First-principles data

Formula  System  Theory  Remark  Result
amorphous InGaZnO$_4$  In atom (bonded to 6 O at 2.07 to 2.34 Å), melt-quench model no. 2, without defects  LAK on r2SCAN geometries  such values missed their lab check, which had only other elements; a learned potential made the glass  indium-115 quadrupolar coupling C_Q 194 MHz
SiGe (F-43m) at a substitutional Sn doping level of 7.3×10²⁰ cm⁻³ (Ge-site dopant fraction x = 3.12%)  ordered alloy, periodic dopants in charge state q = 0, undoped lattice parameters from r2SCAN, w/o SOC  HSE06 on r2SCAN geometries  not checked against measurements  ratio of doped to pristine conduction band velocity where E$_F$ would lie with one electron per dopant, corrected for the array's zone folding 1; spectral weight of the unfolded conduction band at the hypothetical E$_F$ for n = N$_{dopant}$ 99 %; contribution of tin orbitals to the conduction band at the hypothetical Fermi surface for one electron per dopant 1.7 %; projection of the pristine host conduction band onto the atom the dopant replaces, at the Fermi energy assuming one electron per dopant 1.7 %